First-principles data

[optB86b-vdW] bilayer of α-In2Se3-type In2Te3 (fourfold side down) sliding from AbBcA BaAcB to AbBcA CbBaC stacking, registry given bottom first, anions in caps (remark: not checked against measurements; rough, as the gap is nearly or fully closed; a layer's own planes slip at some shifts, so it may keep its form only by symmetry): change in the electrostatic potential step (top vacuum minus bottom vacuum) = -29.9 mV, out-of-plane 2D switchable polarisation (magnitude of ΔPz/2) = 0.132 pC/m
[HSE06-D3(BJ) on r2SCAN+rVV10 geometries] bilayer of GaSe-type GaInS2 (S-In-Ga-S from the bottom) on ZrS2 sliding from AbC AccA to AbC BaaB stacking, stacking notation starts at the bottom, capitals mark anions, common in-plane lattice imposed on the layers (remark: not checked against measurements): change in the electrostatic potential step (top vacuum minus bottom vacuum) = -13.5 mV, out-of-plane 2D switchable polarisation (magnitude of ΔPz/2) = 0.060 pC/m